DFT results

formula  symmetry  method  ⟨d_NN⟩ (I site, 6-fold coordination) [Å]
Cs5F4I  C2/m  HSE06  3.865